First-principles data

Compound, Method, Remark, out-of-plane high-frequency dielectric constant of the film
SrZrO3 (010) (Pnma) on a SrRuO3 (010) (Pnma) substrate, r2SCAN+rVV10, this method missed its lab check, 4.25
MgAl2O4 (110) (Fd-3m) on an IrO2 (100) (P4_2/mnm) substrate, r2SCAN+rVV10, this method missed its lab check, 2.94
LaScO3 (001) (Pnma) on an Au (110) (Fm-3m) substrate, r2SCAN+rVV10, this method missed its lab check, 4.73
SrTiO3 (100) (Pm-3m) on a WN (10-10) (P-6m2) substrate, r2SCAN+rVV10, carriers leaked into the film; this method missed its lab check, 5.63